First-principles data

DD-RSH-CAM run on zircon-type ZrSiO₄, Ga_{Si} defect (remark: the carriers may be the host's own; a charge may not be stable; a further charge may be stable; this method missed its lab check) finished: most positive thermodynamically stable charge state = 1 e
DFT-HSE06 run on ceria (CeO2) in Fm-3m, Bi on Ce's site (remark: this method missed its lab check) finished: most positive thermodynamically stable charge state = 1 e, lower limit of the stable charge states = -1 e
DD-RSH-CAM run on Ge4SeS3 in P-1, Sb on Se's site, an ordered alloy (remark: a charge may not be stable; a further charge may be stable; this method missed its lab check) finished: most positive thermodynamically stable charge state = 1 e
r2SCAN+rVV10 with HSE06 band edges run on 2H-molybdenum ditelluride in P6₃/mmc, Mg_{Mo} defect (remark: a charge may not be stable) finished: most positive thermodynamically stable charge state = 1 e
DFT-HSE06 run on cubic CdMg₃Te₄ in P-43m, Clᵢ defect, atomically ordered alloy (remark: a lower state may be missing; a further charge may be stable; the guest may have taken a host atom's site; this method missed its lab check) finished: most positive thermodynamically stable charge state = 1 e
r2SCAN with HSE06 band edges run on orthorhombic yttrium fluoride, Pᵢ defect (remark: a lower state may be missing; a further charge may be stable) finished: most positive thermodynamically stable charge state = 5 e
DFT-HSE06 run on α-arsenic triselenide, Arᵢ defect (remark: the carriers may be the host's own; a lower state may be missing; the guest may have taken a host atom's site; this method missed its lab check) finished: most positive thermodynamically stable charge state = 2 e
r2SCAN with HSE06 band edges run on cubic AlGa₃P₄ in P-43m, H_{P} defect, atomically ordered alloy finished: most positive thermodynamically stable charge state = 2 e, lower limit of the stable charge states = -2 e
DD-RSH-CAM run on cubic MgSe₄Zn₃ in P-43m, Ruᵢ defect, atomically ordered alloy (remark: a lower state may be missing; this method missed its lab check) finished: most positive thermodynamically stable charge state = 2 e, lower limit of the stable charge states = 0.00 e
r2SCAN with HSE06 band edges run on YAG (YAG) in Ia-3d, vanadium replacing Y (remark: a further charge may be stable; this method missed its lab check) finished: most positive thermodynamically stable charge state = 2 e, lower limit of the stable charge states = -1 e
DFT-HSE06 run on C-type dysprosium oxide, Se_{O} defect (remark: a further charge may be stable; the carriers may be the host's own; a charge may not be stable) finished: most positive thermodynamically stable charge state = 6 e
DD-RSH-CAM run on clausthalite (PbSe), Er on Pb's site (remark: a further charge may be stable; this method missed its lab check) finished: most positive thermodynamically stable charge state = 1 e, lower limit of the stable charge states = 0.00 e
r2SCAN+rVV10 with HSE06 band edges run on tetragonal Al₂AsSb in P-4m2, Cuᵢ defect, atomically ordered alloy (remark: a lower state may be missing) finished: most positive thermodynamically stable charge state = 1 e, lower limit of the stable charge states = 0.00 e
DFT-HSE06 run on MgZnO2 in Pmc21, Ga on Mg's site, an ordered alloy (remark: this method missed its lab check) finished: most positive thermodynamically stable charge state = 1 e, lower limit of the stable charge states = 0.00 e
DD-RSH-CAM run on cadmium telluride, Ge_{Cd} defect (remark: a further charge may be stable) finished: most positive thermodynamically stable charge state = 2 e, lower limit of the stable charge states = 0.00 e
r2SCAN+rVV10 with HSE06 band edges run on orthorhombic antimony trisulfide, vanadium replacing Sb, Wyckoff 4c, CN = 5 (S), d_avg = 2.70 Å (remark: a further charge may be stable; this method missed its lab check) finished: most positive thermodynamically stable charge state = 2 e
r2SCAN+rVV10 with HSE06 band edges run on cristobalite-like germanium diselenide in I-42d, Au_{Ge} defect (remark: a charge may not be stable) finished: most positive thermodynamically stable charge state = 2 e, lower limit of the stable charge states = -3 e
r2SCAN with HSE06 band edges run on rhombohedral PZT 50/50 in R3m, Fe_{Zr} defect (remark: a further charge may be stable; this method missed its lab check) finished: most positive thermodynamically stable charge state = 1 e, lower limit of the stable charge states = -2 e
DD-RSH-CAM run on CuAu-ordered AlAs₂Ga, Mnᵢ defect, atomically ordered alloy (remark: a lower state may be missing; this method missed its lab check) finished: most positive thermodynamically stable charge state = 2 e, lower limit of the stable charge states = 0.00 e
DFT-HSE06 run on cubic Al₃As₄In in P-43m, Sr_{Al} defect, atomically ordered alloy (remark: a further charge may be stable; not checked against measurements) finished: most positive thermodynamically stable charge state = 0.00 e, lower limit of the stable charge states = -1 e
DFT-HSE06 run on tetragonal MgSe₂Zn in P-4m2, Zr_{Zn} defect, atomically ordered alloy finished: most positive thermodynamically stable charge state = 2 e, lower limit of the stable charge states = 0.00 e
r2SCAN with HSE06 band edges run on HZO in P2₁, K_{Hf} defect, atomically ordered alloy (remark: a further charge may be stable) finished: most positive thermodynamically stable charge state = 2 e, lower limit of the stable charge states = -3 e
DD-RSH-CAM run on hexagonal La2O3 in P-3m1, Al on La's site finished: most positive thermodynamically stable charge state = 3 e, lower limit of the stable charge states = -1 e
DFT-HSE06 run on HfSiO4 in I41/amd, P on O's site (remark: not checked against measurements) finished: most positive thermodynamically stable charge state = 7 e
DD-RSH-CAM run on cubic AlAs₄In₃ in P-43m, Te_{As} defect, atomically ordered alloy (remark: this method missed its lab check) finished: most positive thermodynamically stable charge state = 1 e, lower limit of the stable charge states = 0.00 e
r2SCAN+rVV10 with HSE06 band edges run on monoclinic BiSbTe₃ in P2/m, Li_{Sb} defect, atomically ordered alloy (remark: a further charge may be stable; this method missed its lab check) finished: most positive thermodynamically stable charge state = 0.00 e, lower limit of the stable charge states = -2 e
DD-RSH-CAM run on cubic AlAs₈Ga₇ in F-43m, Ge_{Ga} defect, ordered-alloy cell, site 4a, As coordination number 4, mean interatomic distance to these As atoms 2.46 Å (remark: this method missed its lab check) finished: most positive thermodynamically stable charge state = 1 e, lower limit of the stable charge states = 0.00 e
DD-RSH-CAM run on alpha-quartz germanium dioxide in P3₁21, Au_{Ge} defect (remark: a further charge may be stable; the carriers may be the host's own; a charge may not be stable) finished: most positive thermodynamically stable charge state = 4 e
DFT-HSE06 run on α-molybdenum trioxide, Alᵢ defect (remark: a lower state may be missing; this method missed its lab check) finished: most positive thermodynamically stable charge state = 3 e, lower limit of the stable charge states = 0.00 e
r2SCAN+rVV10 with HSE06 band edges run on cubic Al₄AsSb₃ in P-43m, Cd_{Al} defect, atomically ordered alloy (remark: a further charge may be stable; this method missed its lab check) finished: most positive thermodynamically stable charge state = 0.00 e, lower limit of the stable charge states = -1 e
DFT-HSE06 run on InAlP2 in P-4m2, interstitial Ar (remark: the carriers may be the host's own; a lower state may be missing; a further charge may be stable; this method missed its lab check) finished: most positive thermodynamically stable charge state = 2 e, lower limit of the stable charge states = 0.00 e
r2SCAN with HSE06 band edges run on ferroelectric lithium niobate, Gd_{Nb} defect (remark: a further charge may be stable) finished: most positive thermodynamically stable charge state = 4 e, lower limit of the stable charge states = -2 e